{"formula": "rock-salt GeS", "sg": "Fm-3m", "xc": "MS2", "longitudinal sound speed in the polycrystalline material [km s⁻¹]": 5.584, "S-wave velocity of the polycrystalline material [km s⁻¹]": 3.400, "Θ_D (elastic) [K]": 415.7}
{"formula": "RbMnSb", "sg": "P4/nmm", "case": "at the lattice parameters of CsMnSb", "xc": "GGA-PBEsol", "remark": "doubtful", "longitudinal sound speed in the polycrystalline material [km s⁻¹]": 2.145, "S-wave velocity of the polycrystalline material [km s⁻¹]": 1.440, "Θ_D (elastic) [K]": 148.2}
{"formula": "Mg₄SnSiO₈", "sg": "F4̄3m", "xc": "MACE-MPA-0 (machine-learned potential)", "longitudinal sound speed in the polycrystalline material [km s⁻¹]": 8.061, "S-wave velocity of the polycrystalline material [km s⁻¹]": 4.445, "Θ_D (elastic) [K]": 667.0}
{"formula": "YCu2Er", "sg": "Fm-3m", "case": "on the lattice of YCu2In", "xc": "SevenNet-l3i5 (machine-learned potential)", "longitudinal sound speed in the polycrystalline material [km s⁻¹]": 4.285, "S-wave velocity of the polycrystalline material [km s⁻¹]": 1.905, "Θ_D (elastic) [K]": 242.6}
{"formula": "B2 AlPd", "sg": "Pm3̄m", "xc": "PET-MAD-S 1.6 (machine-learned potential)", "longitudinal sound speed in the polycrystalline material [km s⁻¹]": 5.339, "S-wave velocity of the polycrystalline material [km s⁻¹]": 2.660, "Θ_D (elastic) [K]": 366.9}
{"formula": "rock-salt hafnium mononitride", "xc": "PET-OMAD-S (machine-learned potential)", "longitudinal sound speed in the polycrystalline material [km s⁻¹]": 5.830, "S-wave velocity of the polycrystalline material [km s⁻¹]": 3.379, "Θ_D (elastic) [K]": 496.5, "measured": "Debye temperature = 421 K (B1, calorimetric, computed per mole of metal atoms, not per mole of all atoms, low-temperature specific heat)"}
{"formula": "CdZnSc4O8", "sg": "F-43m", "xc": "MACE-MPA-0 (machine-learned potential)", "longitudinal sound speed in the polycrystalline material [km s⁻¹]": 7.005, "S-wave velocity of the polycrystalline material [km s⁻¹]": 3.587, "Θ_D (elastic) [K]": 511.8}
{"formula": "NaCl-type tin(II) sulfide", "xc": "SevenNet-l3i5 (machine-learned potential)", "longitudinal sound speed in the polycrystalline material [km s⁻¹]": 4.176, "S-wave velocity of the polycrystalline material [km s⁻¹]": 2.094, "Θ_D (elastic) [K]": 239.2, "measured": "SnS (Pnma): longitudinal speed of sound = 3715 m/s (ultrasonic pulse echo), transverse speed of sound = 1701 m/s (ultrasonic pulse echo); SnS (phase not stated): Debye temperature = 270 K (80 K)"}